DFT results

DFT-r2SCAN run on GdAlO3 perovskite [Pnma], temperature: 300 (remark: without scattering by spins) finished: lattice contribution to the thermal conductivity at 300 K, maximized over direction (Boltzmann equation, r2SCAN functional) = 11.19 W/mK, mean κ_lat at 300 K with no phonon–isotope scattering (r2SCAN phonon BTE) = 10.27 W/mK, lattice contribution to the thermal conductivity along a at 300 K (Boltzmann transport, r2SCAN functional) = 11.19 W/mK, lattice thermal conductivity along the b axis at 300 K (BTE, r2SCAN) = 8.97 W/mK, κph ∥ c (300 K, BTE, r2SCAN) = 10.35 W/mK
DFT-HSE06 run on KCuO2 [Pmmm], temperature: 300 finished: BTE-predicted c-direction phonon thermal conductivity κph at 300 K in HSE06 = 2.59 W/mK